Calculated properties

compound, symmetry, theory, result
Y₂PTe, "R3m, no. 160", r2SCAN+rVV10, centre of gravity of the occupied Te 5p states with respect to the Fermi energy -3.51 eV
EuBrCl₂, "Pm, no. 6", r2SCAN+rVV10, centre of gravity of the occupied Cl 3p states with respect to the Fermi energy -1.93 eV
MnHfTe4, P2/m, r2SCAN+rVV10, centre of gravity of the occupied Te 5p states with respect to the Fermi energy -2.69 eV
CsCuAmS₃, "Cmcm, no. 63", r2SCAN+rVV10, centre of gravity of the occupied Am 5f states with respect to the Fermi energy -1.08 eV; sulfur 3p occupation number per atom 4.7; centre of gravity of the occupied S 3p states with respect to the Fermi energy -2.70 eV